| crystal | space group | experiment | method | calculated band gap [eV] |
|---|---|---|---|---|
| tetragonal ZnBe(CO3)2 | I-42d, no. 122 | - | HSE06 | 5.2 |
| Sc2CuSi2 | C2/m | - | r2SCAN | 0.0 |
| K4Ag2Te | R-3m | - | HSE06 | 1.4 |
| rhombohedral LaC6 | R-3m, no. 166 | - | r2SCAN | 0.0 |
| tetragonal Li2Mn3O4 | P-4, no. 81 | - | HSE06 | 2.7 |
| orthorhombic Cu2AlBS4 | Pmn2_1, no. 31 | - | DD-r2SCANH with spin-orbit coupling | 3.0 |
| monoclinic Cu3HgS3 | Pm, no. 6 | - | r2SCAN | 0.0 |
| tetragonal CsCdBrCl2 | P4/mmm, no. 123 | - | DD-RSH-CAM with spin-orbit coupling | 4.2 |
| RbSnF3 | P63mc | - | HSE06 | 5.4 |
| monoclinic Na2AgGdBr6 | C2, no. 5 | - | r2SCAN+rVV10 | 2.5 |
| orthorhombic Cs2Au2SnS4 | Fddd, no. 70 | - | HSE06 | 3.1 |
| orthorhombic Rb2PbAs2 | Ibam, no. 72 | - | HSE06 | 1.2 |
| hexagonal MgMn2Co6Ge4 | P6/mmm, no. 191 | - | r2SCAN | 0.1 |
| rhombohedral Sb | R-3m, no. 166 | Sb (amorphous): band gap 0.1 eV | r2SCAN+rVV10 | 0.0 |
| RbTlSe2 | I-42d | - | HSE06 | 1.2 |
| alpha-MgCl2 | R-3m, no. 166 | band gap 9.2 eV | r2SCAN+rVV10 | 6.3 |
| tetragonal TlLa5Se8 | I-4, no. 82 | - | HSE06 | 1.9 |
| monoclinic BaBiTeS2 | Pm, no. 6 | - | r2SCAN+rVV10 | 0.2 |
| CoMn2MoO6 | R3 | - | r2SCAN+U | 0.9 |
| tetragonal NaNH2 | I-4, no. 82 | - | HSE06 | 3.5 |
| cubic Sr2NiRuO6 | Fm-3m, no. 225 | - | r2SCAN+U | 0.0 |
| LiHCO3 | Cc | - | HSE06 | 7.7 |
| monoclinic KCuFeF6 | Cc, no. 9 | - | HSE06 | 4.5 |
| tetragonal Re2Os4Ir3Be6 | I4/mmm, no. 139 | - | r2SCAN | 0.0 |